Sn4AgPd15 (P4/mmm, no. 123), Ga_Sn (site 2 of 2), 1 in 8 | N12 | density of states within about 0.4 eV of the Fermi level: 0.682 states/eV per atom
NbMo2RuN4 (P3m1), neutral Ru vacancy, 32-atom cell | AM05 | density of states within about 0.4 eV of the Fermi level: 0.409 states/eV per atom
In3Pt2 (P-3m1, no. 164), Ga_Pt, 1 in 12 | r2SCAN | density of states within about 0.4 eV of the Fermi level: 0.233 states/eV per atom
Al6CoLa (P4/mmm, no. 123), Zn_Al (5-fold site), 1 in 24 | r²SCAN+SOC | density of states within about 0.4 eV of the Fermi level: 0.394 states/eV per atom
Zr5Te6 (P-3m1), Ti substituting for Zr (site 4 of 4), 1 in 15 | HSE06 | density of states within about 0.4 eV of the Fermi level: 0.403 states/eV per atom
Hf4Zr2C3N3 (Pmm2), neutral Hf vacancy (site 4 of 4), 24-atom cell | mBEEF | density of states within about 0.4 eV of the Fermi level: 0.137 states/eV per atom
Hf2S (P-3m1) | PBEsol | density of states within about 0.4 eV of the Fermi level: 0.337 states/eV per atom
In10Li2PrLa (I4/mmm, no. 139) | PBEsol | density of states within about 0.4 eV of the Fermi level: 0.759 states/eV per atom | spin polarisation near the Fermi level: 42.69 % | largest spin moment on one atom: 2.031 μB | energy of mixing from LaLiIn5 and PrLiIn5 in the P4/mmm structure: -1.199 meV/atom
NiPdK2H6 (P-3m1, no. 164), neutral K_i, 30-atom cell | SG4 | density of states within about 0.4 eV of the Fermi level: 0.122 states/eV per atom
AlGa5Sc2 (Pbam, no. 55) | r²SCAN+SOC | density of states within about 0.4 eV of the Fermi level: 0.345 states/eV per atom
Al4Pt2Cr (C2/m, no. 12), Ga_Al (11-fold site), 1 in 24 | MS-B86bl | density of states within about 0.4 eV of the Fermi level: 0.193 states/eV per atom | net spin moment of the cell: 0.026 μB | largest spin moment on one atom: 3.100 μB
BiSn2Ni3 (Cmcm, no. 63) | TM | density of states within about 0.4 eV of the Fermi level: 0.513 states/eV per atom
W3Hf3C4Si2 (P3m1, no. 156), neutral W_Hf (site 2 of 3), 48-atom cell | PBEsol (remark: doubtful: the cells may differ in a second way, such as a distortion that only some of them made, so their differences needn't come from the stated change) | density of states within about 0.4 eV of the Fermi level: 0.396 states/eV per atom
Sn6ScCa (P4/mmm, no. 123) | rMS-RPBEl | density of states within about 0.4 eV of the Fermi level: 0.442 states/eV per atom
Ga8Pd4Y (I4/mmm, no. 139), Sn_Ga (14-fold site), 3.12% Sn | HSE06 | density of states within about 0.4 eV of the Fermi level: 0.274 states/eV per atom
Hf3ZrCN2 (R3m), P substituting for N (next to 6 Hf), 1 in 8 | HSEsol | density of states within about 0.4 eV of the Fermi level: 0.355 states/eV per atom